Simulation summary

M'-LuTaO4, -1.5% isotropic strain within the (010) plane
functional: HSE06
calculated band-gap energy: 5.71 eV

Hf5TaC6 (space group C2/m)
functional: r2SCAN
volume per atom: 12.2 Å3/atom

monoclinic C18H14N2O2Te2 (space group P21/c)
functional: DD-r2SCANH
calculated band-gap energy: 3.04 eV

monoclinic Li2Ni2TeO6 (space group C2/m)
functional: r2SCAN
remark: not the ground state
magnetization M: 0.36 μ_B/atom

monoclinic MgAgAlSe3 (space group Cm), uniaxially strained by -3% along [010]
functional: PBEsol
reciprocal of the direction-averaged inverse hole effective mass: 0.814 mₑ
ΔE vs. the undeformed cell: 3.640 meV per atom
axial stress under uniaxial loading (tensile positive): -1.546 GPa

rhombohedral Sc4AgMg2In (space group R-3m)
functional: PBEsol
volume per atom: 21.2 Å3/atom

trigonal Fe3Al2Sn (space group P-3m1)
functional: PBEsol
modulus of rigidity (Hill average): 102.7 GPa
VRH Young's modulus: 260.5 GPa
elastic tensor component C11: 340.2 GPa
elastic tensor component C12: 120.1 GPa
elastic tensor component C13: 104.4 GPa
elastic tensor component C33: 349.7 GPa

monoclinic Co2AgCu (space group Cm)
functional: SevenNet-l3i5 (machine-learned potential)
volume per atom: 13.1 Å3/atom

trigonal InGa2Al3P6 (space group P3m1)
functional: r2SCAN
elastic tensor component C13: 39.48 GPa
elastic tensor component C33: 185.0 GPa
elastic tensor component C44: 39.47 GPa
isotropic Poisson ratio (VRH): 0.260
Vickers hardness (empirical model): 7.352 GPa
polycrystalline longitudinal elastic wave velocity v_l: 6.644 km/s

β-SnSe, -3% isotropic strain within the (001) plane
functional: LDA
remark: doubtful: the gap is so narrow that the bands may be crossed or inverted
calculated band-gap energy: 0.03 eV
experimental value: unstrained SnSe (phase not stated): band gap = 0.9 eV (indirect, bulk)

DyCuNiGe2 (space group I-4m2), -4.5% uniaxial strain along [100], other dimensions held
functional: PBEsol
density of states within about 0.2 eV of the Fermi energy: 1.803 states/eV per atom
near-E_F spin polarization: -75.41 %
maximum site-projected spin moment: 4.668 μ_B
ΔE vs. the undeformed cell: 19.47 meV per atom
axial stress under uniaxial loading (tensile positive): -8.647 GPa

triclinic C24H10F24N10Rh2 (space group P-1)
functional: LDA
remark: doubtful: it includes the strain energy of another functional's geometry
enthalpy of formation: -0.87 eV/atom